Simulation summary

crystal  system  theory  remark  ¹⁷O QCC (C_Q) [MHz]
amorphous form of InGaZnO4  O atom (bonded to 2 In, 1 Ga and 1 Zn; 3.14 Å from the defect) at an O vacancy (charge 0; the missing O was bonded to 1 In and 2 Ga; nearest metals Ga at 1.6 Å, Ga at 1.8 Å, In at 2.3 Å, Zn at 2.9 Å and Zn at 3.0 Å)  LAK on r2SCAN geometries  such values missed their lab check; a learned potential made the glass  -1.22